Calculated properties

When a pair made of a vanadium atom occupying a Si lattice site and a Si antisite on the C site in 4H-silicon carbide (4H polytype, charge +2, spin 1/2, on the hexagonal site of C and the hexagonal site of Si, about Cs symmetry, nucleus: V with 4 C at 2.14 to 2.39 Å and 6 Si at 2.17 to 2.64 Å, part of the defect and with the most spin) is calculated with HSE06 (remark: transition-metal guests' couplings missed their lab check; the orbital term is left out, and may be large), the smallest-magnitude principal value of the ⁵¹V hyperfine tensor is -25.0 MHz, the middle ⁵¹V HFC tensor eigenvalue (sorted by absolute value) is 39.9 MHz, the largest-magnitude principal value of the ⁵¹V hyperfine tensor is -182 MHz and the core-electron contribution to the ⁵¹V Fermi contact coupling is -211 MHz.